{"compound": "tetragonal (P42/nmc) phase of HfO2 doped with La on 12.5% of cation sites, with 3.12% of the O sites vacant for charge compensation", "system": "epitaxial constraint: polar phase (111), biaxial strain 0%, orientation of lowest energy for this phase, 1 SQS, Hf28La4O62", "method": "r²SCAN", "remark": "the same calculation in r2SCAN+rVV10 missed its lab check; the tetragonal cell is distorted, and is tetragonal only on average; nearer to cubic than to tetragonal", "energy relative to the polar Pca21 film [meV per formula unit]": -12.1}
{"compound": "ZrO2 with the monoclinic P21/c crystal structure", "system": "in-plane lattice fixed to the polar phase's (011) plane at +2% biaxial strain, most stable orientation of this phase", "method": "DFT-LDA", "remark": "not checked against measurements", "energy relative to the polar Pca21 film [meV per formula unit]": 13.6}
{"compound": "tetragonal (P42/nmc) phase of ZrO2 doped with Nd on 6.25% of cation sites, with 1.56% of the O sites vacant for charge compensation", "system": "epitaxial constraint: polar phase (111), biaxial strain -2%, orientation of lowest energy for this phase, 1 SQS, Zr30Nd2O63", "method": "GGA-PBEsol", "remark": "the same calculation in r2SCAN+rVV10 missed its lab check", "energy relative to the polar Pca21 film [meV per formula unit]": -15.2}
{"compound": "antipolar orthorhombic Pbca Hf0.5Zr0.5O2 with a calcium cation fraction of 6.25% and a compensating oxygen-vacancy concentration of 3.12% of O sites", "system": "epitaxial constraint: polar phase (111), biaxial strain 0%, orientation of lowest energy for this phase, 1 SQS, Hf15Zr15Ca2O62", "method": "r²SCAN", "remark": "not checked against measurements", "energy relative to the polar Pca21 film [meV per formula unit]": -14.2}
{"compound": "polar orthorhombic (Pca21) Hf0.5Zr0.5O2 with Be on 3.12% of the cation sites and compensating vacancies on 1.56% of the O sites", "system": "clamped to the polar phase's (111) plane at -2% biaxial strain, in its own lowest orientation, one quasi-random Zr16Hf15BeO63 cell", "method": "r²SCAN", "remark": "not checked against measurements", "energy relative to the polar Pca21 film [meV per formula unit]": 0.0}
{"compound": "tetragonal (P42/nmc) Hf0.5Zr0.5O2 with Gd on 12.5% of the cation sites and compensating vacancies on 3.12% of the O sites", "system": "clamped to the polar phase's (111) plane at -2% biaxial strain, in its own lowest orientation, one quasi-random Hf14Zr14Gd4O62 cell", "method": "DFT-LDA", "remark": "the same calculation in r2SCAN+rVV10 missed its lab check; the tetragonal cell is distorted, and is tetragonal only on average; nearer to cubic than to tetragonal", "energy relative to the polar Pca21 film [meV per formula unit]": -52.5}
{"compound": "antipolar ZrO2 (Pbca, No. 61) with 3.12% N occupancy of the anion positions and 1.56% of the O positions unoccupied to compensate", "system": "epitaxially matched to polar-phase (001) at -2% in-plane biaxial strain, oriented to minimize its own energy, Zr32O61N2 cell", "method": "r2SCAN+rVV10", "remark": "not checked against measurements", "energy relative to the polar Pca21 film [meV per formula unit]": -42.6}
{"compound": "Pca2₁ ZrO2 with 6.25% Er on cation sites, compensated by vacancies on 1.56% of O sites", "system": "epitaxial constraint: polar phase (111), biaxial strain 0%, orientation of lowest energy for this phase, 1 SQS, Zr30Er2O63", "method": "r2SCAN+rVV10", "remark": "not checked against measurements", "energy relative to the polar Pca21 film [meV per formula unit]": 0.0}
{"compound": "monoclinic (P21/c) Hf0.5Zr0.5O2 with Ba on 3.12% of the cation sites and compensating vacancies on 1.56% of the O sites", "system": "clamped to the polar phase's (001) plane at +2% biaxial strain, in its own lowest orientation, one quasi-random Zr16Hf15BaO63 cell", "method": "DFT-LDA", "remark": "not checked against measurements", "energy relative to the polar Pca21 film [meV per formula unit]": -53.3}
{"compound": "tetragonal (P42/nmc) HfO2 with Ti on 12.5% of the cation sites", "system": "clamped to the polar phase's (001) plane at 0% biaxial strain, in its own lowest orientation, one quasi-random Hf28Ti4O64 cell", "method": "DFT-LDA", "remark": "the same calculation in r2SCAN+rVV10 missed its lab check; the tetragonal cell is distorted, and is tetragonal only on average", "energy relative to the polar Pca21 film [meV per formula unit]": 44.6}
{"compound": "Pca2₁ HfO2 with 6.25% Y on cation sites, compensated by vacancies on 1.56% of O sites", "system": "epitaxial constraint: polar phase (001), biaxial strain -1%, orientation of lowest energy for this phase, 1 SQS, Hf30Y2O63", "method": "GGA-PBEsol", "remark": "not checked against measurements", "energy relative to the polar Pca21 film [meV per formula unit]": 0.0}
{"compound": "tetragonal (P42/nmc) phase of ZrO2 doped with Ga on 6.25% of cation sites, with 1.56% of the O sites vacant for charge compensation", "system": "epitaxial constraint: polar phase (111), biaxial strain 0%, orientation of lowest energy for this phase, 1 SQS, Zr30Ga2O63", "method": "r²SCAN", "remark": "the same calculation in r2SCAN+rVV10 missed its lab check", "energy relative to the polar Pca21 film [meV per formula unit]": 1.2}
{"compound": "Pca2₁ HfO2 with 12.5% Sc on cation sites, compensated by vacancies on 3.12% of O sites", "system": "epitaxial constraint: polar phase (001), biaxial strain -2%, orientation of lowest energy for this phase, 1 SQS, Hf28Sc4O62", "method": "r2SCAN+rVV10", "remark": "not checked against measurements", "energy relative to the polar Pca21 film [meV per formula unit]": -24.9}
{"compound": "polar Pca2₁ phase of Hf0.5Zr0.5O2 with 6.25 cat.% Y and 6.25 cat.% Ta", "system": "epitaxial constraint: polar phase (001), biaxial strain -2%, orientation of lowest energy for this phase, 1 SQS, Hf14Zr14Y2Ta2O64", "method": "GGA-PBEsol", "remark": "not checked against measurements", "energy relative to the polar Pca21 film [meV per formula unit]": -22.2}
{"compound": "antipolar Hf0.5Zr0.5O2 (Pbca, No. 61) with 3.12% N occupancy of the anion positions and 1.56% of the O positions unoccupied to compensate", "system": "epitaxial constraint: polar phase (111), biaxial strain 0%, orientation of lowest energy for this phase, 1 SQS, Hf16Zr16O61N2", "method": "HSE06 on r2SCAN+rVV10 geometries", "remark": "not checked against measurements", "energy relative to the polar Pca21 film [meV per formula unit]": -6.5}
{"compound": "tetragonal (P42/nmc) phase of HfO2 doped with Sc on 6.25% of cation sites, with 1.56% of the O sites vacant for charge compensation", "system": "epitaxial constraint: polar phase (111), biaxial strain -3%, orientation of lowest energy for this phase, 1 SQS, Hf30Sc2O63", "method": "r2SCAN+rVV10", "remark": "this method missed its lab check; the tetragonal cell is distorted, and is tetragonal only on average", "energy relative to the polar Pca21 film [meV per formula unit]": -27.8}
{"compound": "m-phase HfO2 (P21/c) containing yttrium at 6.25% and tantalum at 6.25% of all cations", "system": "epitaxial constraint: polar phase (001), biaxial strain 0%, orientation of lowest energy for this phase, 1 SQS, Hf28Y2Ta2O64", "method": "r²SCAN", "remark": "not checked against measurements", "energy relative to the polar Pca21 film [meV per formula unit]": -45.8}
{"compound": "tetragonal (P42/nmc) phase of HfO2 doped with Gd on 6.25% of cation sites, with 1.56% of the O sites vacant for charge compensation", "system": "epitaxial constraint: polar phase (001), biaxial strain -2%, orientation of lowest energy for this phase, 1 SQS, Hf30Gd2O63", "method": "r²SCAN", "remark": "the same calculation in r2SCAN+rVV10 missed its lab check", "energy relative to the polar Pca21 film [meV per formula unit]": 39.5}
{"compound": "La-doped m-ZrO2 (P21/c), 6.25 cat% La, with 1.56% compensating O vacancies", "system": "epitaxial constraint: polar phase (001), biaxial strain -1%, orientation of lowest energy for this phase, 1 SQS, Zr30La2O63", "method": "GGA-PBEsol", "remark": "not checked against measurements", "energy relative to the polar Pca21 film [meV per formula unit]": -18.0}
{"compound": "tetragonal (P42/nmc) phase of ZrO2 doped with Lu on 6.25% of cation sites, with 1.56% of the O sites vacant for charge compensation", "system": "epitaxial constraint: polar phase (001), biaxial strain -2%, orientation of lowest energy for this phase, 1 SQS, Zr30Lu2O63", "method": "r2SCAN+rVV10", "remark": "this method missed its lab check", "energy relative to the polar Pca21 film [meV per formula unit]": -9.8}
{"compound": "ZrO2 in the antipolar orthorhombic Pbca structure with a non-compensated O vacancy content of 3.12% (per O site)", "system": "epitaxially matched to polar-phase (111) at -2% in-plane biaxial strain, oriented to minimize its own energy, Zr32O62 cell", "method": "HSE06 on r2SCAN+rVV10 geometries", "remark": "not checked against measurements", "energy relative to the polar Pca21 film [meV per formula unit]": -18.6}
{"compound": "tetragonal (P42/nmc) HfO2 with Y on 12.5% of the cation sites and compensating vacancies on 3.12% of the O sites", "system": "clamped to the polar phase's (111) plane at 0% biaxial strain, in its own lowest orientation, one quasi-random Hf28Y4O62 cell", "method": "r²SCAN", "remark": "the same calculation in r2SCAN+rVV10 missed its lab check; the tetragonal cell is distorted, and is tetragonal only on average", "energy relative to the polar Pca21 film [meV per formula unit]": 0.2}
{"compound": "Be-doped m-ZrO2 (P21/c), 3.12 cat% Be, with 1.56% compensating O vacancies", "system": "epitaxial constraint: polar phase (001), biaxial strain -2%, orientation of lowest energy for this phase, 1 SQS, Zr31BeO63", "method": "DFT-LDA", "remark": "not checked against measurements", "energy relative to the polar Pca21 film [meV per formula unit]": -46.3}
{"compound": "tetragonal (P42/nmc) phase of ZrO2 doped with In on 6.25% of cation sites, with 1.56% of the O sites vacant for charge compensation", "system": "epitaxial constraint: polar phase (001), biaxial strain -2%, orientation of lowest energy for this phase, 1 SQS, Zr30In2O63", "method": "DFT-LDA", "remark": "the same calculation in r2SCAN+rVV10 missed its lab check", "energy relative to the polar Pca21 film [meV per formula unit]": -19.2}
{"compound": "tetragonal (P42/nmc) phase of HfO2 doped with Ba on 6.25% of cation sites, with 3.12% of the O sites vacant for charge compensation", "system": "epitaxial constraint: polar phase (001), biaxial strain +2%, orientation of lowest energy for this phase, 1 SQS, Hf30Ba2O62", "method": "r2SCAN+rVV10", "remark": "this method missed its lab check; the tetragonal cell is distorted, and is tetragonal only on average", "energy relative to the polar Pca21 film [meV per formula unit]": 9.8}
{"compound": "Sc-doped m-Hf0.5Zr0.5O2 (P21/c), 12.5 cat% Sc, with 3.12% compensating O vacancies", "system": "epitaxial constraint: polar phase (001), biaxial strain +2%, orientation of lowest energy for this phase, 1 SQS, Hf14Zr14Sc4O62", "method": "GGA-PBEsol", "remark": "not checked against measurements", "energy relative to the polar Pca21 film [meV per formula unit]": -79.9}
{"compound": "La-doped m-HfO2 (P21/c), 6.25 cat% La, with 1.56% compensating O vacancies", "system": "epitaxial constraint: polar phase (111), biaxial strain +1%, orientation of lowest energy for this phase, 1 SQS, Hf30La2O63", "method": "DFT-LDA", "remark": "not checked against measurements", "energy relative to the polar Pca21 film [meV per formula unit]": 30.4}
{"compound": "Pca2₁ Hf0.5Zr0.5O2 with 6.25% Lu on cation sites, compensated by vacancies on 1.56% of O sites", "system": "epitaxial constraint: polar phase (111), biaxial strain 0%, orientation of lowest energy for this phase, 1 SQS, Hf15Zr15Lu2O63", "method": "GGA-PBEsol", "remark": "not checked against measurements", "energy relative to the polar Pca21 film [meV per formula unit]": 0.0}
{"compound": "polar orthorhombic (Pca21) ZrO2 with Ba on 6.25% of the cation sites and compensating vacancies on 3.12% of the O sites", "system": "clamped to the polar phase's (111) plane at -2% biaxial strain, in its own lowest orientation, one quasi-random Zr30Ba2O62 cell", "method": "r²SCAN", "remark": "not checked against measurements", "energy relative to the polar Pca21 film [meV per formula unit]": 0.0}
{"compound": "antipolar orthorhombic (Pbca) Hf0.5Zr0.5O2 with Mg on 6.25% of the cation sites and compensating vacancies on 3.12% of the O sites", "system": "clamped to the polar phase's (001) plane at 0% biaxial strain, in its own lowest orientation, one quasi-random Hf15Zr15Mg2O62 cell", "method": "HSE06 on r2SCAN+rVV10 geometries", "remark": "not checked against measurements", "energy relative to the polar Pca21 film [meV per formula unit]": -6.1}
{"compound": "tetragonal (P42/nmc) phase of Hf0.5Zr0.5O2 doped with Y on 12.5% of cation sites, with 3.12% of the O sites vacant for charge compensation", "system": "epitaxial constraint: polar phase (111), biaxial strain 0%, orientation of lowest energy for this phase, 1 SQS, Hf14Zr14Y4O62", "method": "DFT-LDA", "remark": "the same calculation in r2SCAN+rVV10 missed its lab check; the tetragonal cell is distorted, and is tetragonal only on average", "energy relative to the polar Pca21 film [meV per formula unit]": -32.0}
{"compound": "ZrO2 (Pca2₁) doped with Ce at 12.5% of the cation sublattice", "system": "epitaxial constraint: polar phase (001), biaxial strain -2%, orientation of lowest energy for this phase, 1 SQS, Zr28Ce4O64", "method": "HSE06 on r2SCAN+rVV10 geometries", "remark": "not checked against measurements", "energy relative to the polar Pca21 film [meV per formula unit]": -20.5}